Crystal  Symmetry  System  Functional  Remark  Result
Y2Ir3Ga intermetallic  No. 166  -  rev-vdW-DF2  -  D(E) averaged from about 0.4 eV below to about 0.4 eV above E_F 0.637 states/eV per atom
ordered Sc0.2In0.6Al0.2N  No. 44  -  DFT-LDA  doubtful: it includes the strain energy of another functional's geometry  E_f -0.95 eV/atom
MgZn5O6  C2/m  -  rigid-ion Morse (force field)  -  minimum optical phonon frequency ω_min at the Γ point (imaginary modes negative) 148.3 1/cm
MgAl6HfN8 (magnesium aluminum hafnium nitride)  No. 12  -  r2SCAN meta-GGA  -  lattice constant a 19.22 Å; unit-cell edge length b 2.943 Å; unit cell dimension c 5.057 Å
Cu2CdSnSTe3  No. 8  Se atom occupying a Te lattice site (site 2 of 2), 1 in 12  HISS  -  calculated HOMO-LUMO energy gap ΔE_HL 1.202 eV
TiNbMo2Al12 intermetallic  No. 139  neutral Mo vacancy, 32-atom cell  DFT-LDA  -  D(E) averaged from about 0.4 eV below to about 0.4 eV above E_F 0.309 states/eV per atom
Ba2CaF6  Immm  Sr substituting for Ba, 1 in 8  r2SCAN meta-GGA  -  substitution energy -0.18 eV
Ca2SnO4 (calcium tin oxide)  No. 55  (100) facet, 8.6 Å film  HSE12s  doubtful: it includes the strain energy of another functional's geometry  surface energy σ 1.74 J m-2
In3N2P  No. 146  -  r2SCAN meta-GGA  -  lattice constant a 6.495 Å; unit cell dimension c 18.33 Å
Sc2Ru3Ni  R-3m  Hf substituting for Sc, 1 in 8  DFT (PBEsol)  -  D(E) averaged from about 0.4 eV below to about 0.4 eV above E_F 0.867 states/eV per atom
MnBi2S4  C2/m  neutral Bi vacancy (7-fold site), 28-atom cell, from the pure elements  HSE06 hybrid DFT  not the ground state; doubtful: it includes the strain energy of another functional's geometry  defect formation energy 3.62 eV
IrAl2 intermetallic  No. 63  -  r2SCAN meta-GGA  -  lattice constant a 3.927 Å; unit-cell edge length b 12.95 Å; unit cell dimension c 10.68 Å; crystal density 9.034 g cm⁻³; avg. NN distance r_NN 2.500 Å; smallest interatomic separation 2.440 Å
ScAgSnS3 (scandium silver tin sulfide)  No. 63  (010) facet, 6.8 Å film  GAM  -  valence band maximum below the vacuum level 5.17 eV
VPd2Zn  P4/mmm  -  SevenNet-l3i5 (machine-learned potential)  -  E_f -0.38 eV/atom
double perovskite Ba2CdWO6  No. 225  Li atom occupying a Cd lattice site, 1 in 4  HSE06 hybrid DFT  doubtful  net spin magnetic moment per cell 1 μ_B
K2NiF4-type Sr2RuO4  -  Sc atom occupying a Sr lattice site, 1 in 10  r2SCAN meta-GGA  -  lattice constant a 3.861 Å; unit cell dimension c 12.66 Å; average distance from the dopant site to its 9 nearest neighbors 2.592 Å; ΔV/V (per-atom volumes) -0.546 %
ordered Mg0.5Hg0.5S  No. 166  (11-20) facet, 5.9 Å film  HSE06 hybrid DFT  -  surface energy σ 0.32 J m-2
ordered In0.5Al0.5Se0.875S0.125  No. 6  -  HSE06 hybrid DFT  doubtful: it includes the strain energy of another functional's geometry  E_f -0.73 eV/atom
Sc2HfZn6 intermetallic  No. 191  -  r2SCAN+SOC  -  volume per atom 16.8 Å³/atom
L12 Fe3Ge  -  Ag atom occupying a Ge lattice site, 25% Ag  HSE06 hybrid DFT  -  D(E) averaged from about 0.4 eV below to about 0.4 eV above E_F 0.546 states/eV per atom; spin polarization P close to the Fermi level -51.44 %; net spin magnetic moment per cell 34.49 μ_B; largest on-site spin moment 3.050 μ_B
LuScV3O8 (lutetium scandium vanadium oxide)  No. 8  -  r2SCAN meta-GGA  -  net spin moment 0.38 Bohr magnetons per atom
Pb3SnSe4  Pmn21  Ge substituting for Pb (site 1 of 2), 1 in 12  DFT (PBEsol)  -  calculated HOMO-LUMO energy gap ΔE_HL 0.000 eV
YNb2Ru3 intermetallic  No. 123  (110) facet, 4.4 Å film  HSE12  -  calculated band gap E_g 0.00 eV
ZrNb2Si2C5  No. 156  Ge atom occupying a C lattice site (next to 3 Nb and 1 Si), 1 in 20  SCAN  -  D(E) averaged from about 0.4 eV below to about 0.4 eV above E_F 0.249 states/eV per atom
BaAg2Al  P63/mmc  -  DFT (PBEsol)  -  elastic constant C33 69.61 GPa; elastic constant C44 10.74 GPa; Poisson's ratio (Hill) 0.307; polycrystalline longitudinal elastic wave velocity v_l 3.482 km/s; shear sound speed (polycrystalline) 1.839 km/s; elastic-constant Debye temperature T_D 206.8 K
Y3Rh2AgIn3 intermetallic  No. 157  neutral In vacancy, 27-atom cell, from the pure elements  r2SCAN meta-GGA  -  defect formation energy 1.19 eV
Mg3Rh2PdIn3 intermetallic  No. 189  neutral Pd antisite on the In site, 27-atom cell  r2SCAN meta-GGA  -  average outward displacement of the defect's nearest neighbors -0.050 Å; maximum displacement of a host atom from its unrelaxed position 0.200 Å
Ga4PAs2Sb  P-4m2  -  PET-MAD-S 1.6 (machine-learned potential)  -  volume per atom 23.6 Å³/atom
fergusonite LuNbO4  No. 15  P atom occupying an O lattice site (3-fold site), 1 in 16  r2SCAN meta-GGA  -  calculated HOMO-LUMO energy gap ΔE_HL 0.731 eV
monoclinic BaIrO3  No. 12  -  DFT (PBEsol)  -  E_f -1.70 eV/atom
VNi7 intermetallic  No. 225  neutral vanadium antisite on the Ni site (next to 12 Ni), 32-atom cell  DFT-LDA  -  D(E) averaged from about 0.4 eV below to about 0.4 eV above E_F 1.354 states/eV per atom; spin polarization P close to the Fermi level -0.57 %; net spin magnetic moment per cell 0.156 μ_B; largest on-site spin moment 0.025 μ_B
A15 Mo3Pt  Pm-3n  -  revTPSS  -  D(E) averaged from about 0.4 eV below to about 0.4 eV above E_F 1.003 states/eV per atom